Simulation summary

Task: estimate the transition-state theory on HSE06-D3(BJ)//r²SCAN+rVV10 result for the reaction N-H* + MoCl5 → N-MoCl4* + HCl at a full inhibitor layer of dichlorodimethylsilane (bound by SiMe2Cl2 + H* → SiC2H6Cl* + HCl; 2.6 per nm²) on amorphous Si3N4 with 4.3 NH2 and 4.3 NH per nm² (1.16 nm² cell, gas at 10 Pa) (remark: not checked against measurements; from a constrained structure, not a true saddle; its edge-sharing tetrahedra may be unusually reactive; its electronic state is in doubt; one patch of a glass that a learned potential made; the slab has a lower form; with estimated vibrations).
Answer: log10 of the net rate per site in s⁻¹ at 250 °C, for this reaction in the absence of competing ones -1.8, log10 of the net rate per site in s⁻¹ at 400 °C, for this reaction in the absence of competing ones -1.8 and log10 of the net rate per site in s⁻¹ at 550 °C, for this reaction in the absence of competing ones -1.9

Q: What does transition-state theory on HSE06-D3(BJ)//r²SCAN+rVV10 give for the reaction O-[C6H11]* + Ru(EtCp)2 → O-Ru(EtCp)* + [C6H11]EtCp (Ru(EtCp)2 = bis(ethylcyclopentadienyl)ruthenium) at a full inhibitor layer of 3-hexyne (bound by hexyne + H* → C6H11*; 2.7 per nm²) on amorphous TiO2 surface with an OH density of 4.1 nm⁻² (1.46 nm² cell, gas at 10 Pa) (remark: not checked against measurements; a higher saddle may lie on the way; an unconfirmed saddle; one patch of a glass that a learned potential made; the separated products may be too high; with estimated vibrations)?
A: The log10 of the net rate per site in s⁻¹ at 150 °C, for this reaction in the absence of competing ones is -34.9, the log10 of the net rate per site in s⁻¹ at 250 °C, for this reaction in the absence of competing ones is -28.6 and the log10 of the net rate per site in s⁻¹ at 350 °C, for this reaction in the absence of competing ones is -24.2.

Q: What does transition-state theory on ωB97M-V//r²SCAN+rVV10 give for the reaction Ru(tmm)(CO)3 → Ru(tmm)(CO)2* + CO (Ru(tmm)(CO)3 = tricarbonyl(trimethylenemethane)ruthenium) at a full inhibitor layer of 1,3-dimethylimidazol-2-ylidene (bound by IMe + H* → C5H9N2*; 0.7 per nm²) on methylated amorphous SiO2 (a model of SiOCH), with 2.8 Si-CH3 and 1.4 OH per nm² (1.45 nm² cell, gas at 10 Pa) (remark: not checked against measurements; an unconfirmed saddle; one patch of a glass that a learned potential made; the slab may have a lower form; with estimated vibrations)?
A: The log10 of the net rate per site in s⁻¹ at 150 °C, for this reaction in the absence of competing ones is -14.1, the log10 of the net rate per site in s⁻¹ at 250 °C, for this reaction in the absence of competing ones is -11.5 and the log10 of the net rate per site in s⁻¹ at 350 °C, for this reaction in the absence of competing ones is -9.7.

Q: What does transition-state theory on r²SCAN+rVV10 give for the reaction [CH3O3S]* + Mo(CO)6 → [CH3O3S]Mo(CO)5* + CO at a full inhibitor layer of methanesulfonic acid (bound by MeSO3H + OH* → CH3SO3* + H2O; 3.6 per nm²) on amorphous Al2O3 with 7.2 OH per nm² (1.11 nm² cell, gas at 10 Pa) (remark: not checked against measurements; one patch of a glass that a learned potential made; the slab has a lower form; with estimated vibrations)?
A: The log10 of the net rate per site in s⁻¹ at 150 °C, for this reaction in the absence of competing ones is -10.9, the log10 of the net rate per site in s⁻¹ at 250 °C, for this reaction in the absence of competing ones is -8.6 and the log10 of the net rate per site in s⁻¹ at 350 °C, for this reaction in the absence of competing ones is -7.1.

Task: estimate the transition-state theory on HSE06-D3(BJ)//r²SCAN+rVV10 result for the reaction C6H13S* + H2O → HexSH + OH* at a full inhibitor layer of hexanethiol (bound by HexSH + OH* → C6H13S* + H2O; 4.2 per nm²) on amorphous HfO2 surface with an OH density of 6.7 nm⁻² (1.19 nm² cell, gas at 10 Pa) (remark: r2SCAN+rVV10 missed its lab check on layers' densities and losses; one patch of a glass that a learned potential made; the loss may only thin the layer).
Answer: log10 of the net rate per site in s⁻¹ at 150 °C, for this reaction in the absence of competing ones -3.6, log10 of the net rate per site in s⁻¹ at 250 °C, for this reaction in the absence of competing ones -2.6, log10 of the net rate per site in s⁻¹ at 350 °C, for this reaction in the absence of competing ones -1.9 and log10 of the net rate per site in s⁻¹ at 450 °C, for this reaction in the absence of competing ones -1.4

Task: estimate the transition-state theory on rev-vdW-DF2//r²SCAN+rVV10 result for the reaction CH3O3S* → CH3O2S* + O* at a full inhibitor layer of methanesulfonic acid (bound by MeSO3H → CH3SO3* + ½ H2; 6.1 per nm²) on bare W(110) (1.48 nm² cell) (remark: r2SCAN+rVV10 missed its lab check on layers' densities and losses; faster ways of decomposing weren't searched; the products may lie far above their lowest places).
Answer: log10 of the net rate per site in s⁻¹ at 150 °C, for this reaction in the absence of competing ones 0.1, log10 of the net rate per site in s⁻¹ at 250 °C, for this reaction in the absence of competing ones 2.7, log10 of the net rate per site in s⁻¹ at 350 °C, for this reaction in the absence of competing ones 4.5 and log10 of the net rate per site in s⁻¹ at 450 °C, for this reaction in the absence of competing ones 5.7

Task: estimate the transition-state theory on optB88-vdW//r²SCAN+rVV10 result for the reaction pyrrole → NC4H4* + H* (by N-H scission) on Mo(110) (clean surface) (1.12 nm² cell, gas at 10 Pa) (remark: r2SCAN+rVV10 missed its lab check on sticking probabilities; with estimated vibrations).
Answer: log10 of the net rate per site in s⁻¹ at 150 °C, for this reaction in the absence of competing ones 3.9, log10 of the net rate per site in s⁻¹ at 250 °C, for this reaction in the absence of competing ones 4.4, log10 of the net rate per site in s⁻¹ at 350 °C, for this reaction in the absence of competing ones 4.4 and log10 of the net rate per site in s⁻¹ at 450 °C, for this reaction in the absence of competing ones 4.4

Task: estimate the transition-state theory on rev-vdW-DF2//r²SCAN+rVV10 result for the reaction HfCp(NMe2)3 → Hf(C5H5)(NMe2)2* + NMe2* (HfCp(NMe2)3 = (cyclopentadienyl)tris(dimethylamido)hafnium) on amorphous MoO3 slab with a surface OH density of 4.1 per nm², modeling the native oxide on molybdenum (1.46 nm² cell, gas at 10 Pa) (remark: this method missed its lab check on sticking probabilities; a lower path may exist; an electron probably moves on adsorption; one patch of a glass that a learned potential made; the path was followed in a higher electronic state; the product can fall back, so it assumes a further step that takes 1 s; with estimated vibrations).
Answer: log10 of the net rate per site in s⁻¹ at 150 °C, for this reaction in the absence of competing ones 0.7, log10 of the net rate per site in s⁻¹ at 250 °C, for this reaction in the absence of competing ones -1.1, log10 of the net rate per site in s⁻¹ at 350 °C, for this reaction in the absence of competing ones -3.6 and log10 of the net rate per site in s⁻¹ at 450 °C, for this reaction in the absence of competing ones -5.4

Q: What does transition-state theory on rev-vdW-DF2//r²SCAN+rVV10 give for the reaction SiH3Me → SiH2Me* + H* (opening one of the surface's Si-Si bonds; SiH3Me = methylsilane) on Cl-terminated Si(100)-(2×1), one Cl per surface dimer atom (1.18 nm² cell, gas at 10 Pa) (remark: this method missed its lab check on sticking probabilities; a higher saddle may lie on the way; the product can fall back, so it assumes a further step that takes 1 s; with estimated vibrations)?
A: The log10 of the net rate per site in s⁻¹ at 150 °C, for this reaction in the absence of competing ones is -22.5, the log10 of the net rate per site in s⁻¹ at 250 °C, for this reaction in the absence of competing ones is -20.0, the log10 of the net rate per site in s⁻¹ at 350 °C, for this reaction in the absence of competing ones is -18.9 and the log10 of the net rate per site in s⁻¹ at 450 °C, for this reaction in the absence of competing ones is -18.0.

Task: estimate the transition-state theory on r²SCAN+rVV10 result for the reaction Ru(dmbd)(CO)3 → C9H9O3Ru* + H* (by C-H scission; Ru(dmbd)(CO)3 = tricarbonyl(2,3-dimethylbutadiene)ruthenium) on Pt(111) (clean surface) (1.07 nm² cell, gas at 10 Pa) (remark: this method missed its lab check on sticking probabilities; assumes that the H is carried off; its electronic state is in doubt; the adsorbed molecule has a nearly broken bond; with estimated vibrations).
Answer: log10 of the net rate per site in s⁻¹ at 150 °C, for this reaction in the absence of competing ones 4.2, log10 of the net rate per site in s⁻¹ at 250 °C, for this reaction in the absence of competing ones 4.1, log10 of the net rate per site in s⁻¹ at 350 °C, for this reaction in the absence of competing ones 4.1 and log10 of the net rate per site in s⁻¹ at 450 °C, for this reaction in the absence of competing ones 4.1

Task: estimate the transition-state theory on r²SCAN+rVV10 result for the reaction Ta(NMe2)5 → C10H29N5Ta* + H* (by C-H scission; Ta(NMe2)5 = pentakis(dimethylamido)tantalum) at a full inhibitor layer of acetylacetone (enol) (bound by Hacac → C5H7O2* + ½ H2; 2.7 per nm²), less one molecule per cell, on Cu(111) (clean surface) (1.48 nm² cell, gas at 10 Pa) (remark: not checked against measurements; a product has no bond to the surface, and might desorb; an unconfirmed saddle; assumes that the H is carried off; the inhibitors move aside, over an unknown barrier; with estimated vibrations).
Answer: log10 of the net rate per site in s⁻¹ at 150 °C, for this reaction in the absence of competing ones 2.7, log10 of the net rate per site in s⁻¹ at 250 °C, for this reaction in the absence of competing ones 1.9 and log10 of the net rate per site in s⁻¹ at 350 °C, for this reaction in the absence of competing ones 1.3

Q: What does transition-state theory on optB88-vdW//r²SCAN+rVV10 give for the reaction [C4H9O3P]H* + MoOCl4 → [C4H9O3P]MoOCl3* + HCl at a full inhibitor layer of butylphosphonic acid (bound by BuPO3H2 → PC4H10O3* + ½ H2; 5.6 per nm²), less one molecule per cell, on bare TiN(100) (1.78 nm² cell, gas at 10 Pa) (remark: not checked against measurements; each molecule is taken to wait as the bound ion; the adsorbed precursor is ionized, so this holds only at about one per cell; with estimated vibrations)?
A: The log10 of the net rate per site in s⁻¹ at 250 °C, for this reaction in the absence of competing ones is -4.5, the log10 of the net rate per site in s⁻¹ at 400 °C, for this reaction in the absence of competing ones is -1.4 and the log10 of the net rate per site in s⁻¹ at 550 °C, for this reaction in the absence of competing ones is -1.2.

Q: What does transition-state theory on rev-vdW-DF2//r²SCAN+rVV10 give for the reaction GeCl4 → GeCl3* + Cl* on bare Si0.5Ge0.5(100) in the p(2×2) buckled-dimer reconstruction (1.22 nm² cell, gas at 10 Pa) (remark: this method missed its lab check on sticking probabilities; a lower path may exist; one random arrangement of the alloy)?
A: The log10 of the net rate per site in s⁻¹ at 150 °C, for this reaction in the absence of competing ones is 2.7, the log10 of the net rate per site in s⁻¹ at 250 °C, for this reaction in the absence of competing ones is 2.3, the log10 of the net rate per site in s⁻¹ at 350 °C, for this reaction in the absence of competing ones is 2.0 and the log10 of the net rate per site in s⁻¹ at 450 °C, for this reaction in the absence of competing ones is 1.8.

Q: What does transition-state theory on optB88-vdW//r²SCAN+rVV10 give for the reaction [C5H14NSi]* + Ru(acac)2(CO)2 → acac* + [C5H14NSi]Ru(acac)(CO)2* (Ru(acac)2(CO)2 = bis(acetylacetonato)dicarbonylruthenium) at a full inhibitor layer of (dimethylamino)trimethylsilane (bound by SiMe3(NMe2) → SiC5H14N* + ½ H2; 1.9 per nm²) on bare Ru(0001) (1.57 nm² cell, gas at 10 Pa) (remark: not checked against measurements; from a constrained structure, not a true saddle; the final products' energy is unknown; with estimated vibrations)?
A: The log10 of the net rate per site in s⁻¹ at 150 °C, for this reaction in the absence of competing ones is -40.4, the log10 of the net rate per site in s⁻¹ at 250 °C, for this reaction in the absence of competing ones is -33.3 and the log10 of the net rate per site in s⁻¹ at 350 °C, for this reaction in the absence of competing ones is -28.5.

Task: estimate the transition-state theory on rev-vdW-DF2//r²SCAN+rVV10 result for the reaction O-H* + Hf(NMe2)4 → O-Hf(NMe2)3* + HNMe2 (Hf(NMe2)4 = tetrakis(dimethylamido)hafnium) at a full inhibitor layer of butanethiol (bound by BuSH + OH* → C4H9S* + H2O; 5.7 per nm²), less one molecule per cell, on OH-covered wurtzite CoO(0001) (5.7 bridging OH/nm²) as a model for the native oxide on Co (1.40 nm² cell, gas at 10 Pa) (remark: not checked against measurements; from a constrained structure, not a true saddle; the final products' energy is unknown; this method nearly closes the oxide's gap; with estimated vibrations).
Answer: log10 of the net rate per site in s⁻¹ at 150 °C, for this reaction in the absence of competing ones -46.3, log10 of the net rate per site in s⁻¹ at 250 °C, for this reaction in the absence of competing ones -38.5 and log10 of the net rate per site in s⁻¹ at 350 °C, for this reaction in the absence of competing ones -33.1

Task: estimate the transition-state theory on r²SCAN+rVV10 result for the reaction Ru(cymene)(chd) → Ru(cymene)* + chd (with one of the surface's OH pulled off it and onto the Ru in the product's settled form; Ru(cymene)(chd) = (1,3-cyclohexadiene)(p-cymene)ruthenium) on model native oxide of Cu: Cu2O(100), bridging OH coverage 5.6 per nm² (1.43 nm² cell, gas at 10 Pa) (remark: this method missed its lab check on sticking probabilities; a higher saddle may lie on the way; a lower path may exist; crowded by its periodic images; the saddle may be that of another motion; with estimated vibrations).
Answer: log10 of the net rate per site in s⁻¹ at 150 °C, for this reaction in the absence of competing ones -18.9, log10 of the net rate per site in s⁻¹ at 250 °C, for this reaction in the absence of competing ones -15.6, log10 of the net rate per site in s⁻¹ at 350 °C, for this reaction in the absence of competing ones -13.6 and log10 of the net rate per site in s⁻¹ at 450 °C, for this reaction in the absence of competing ones -12.1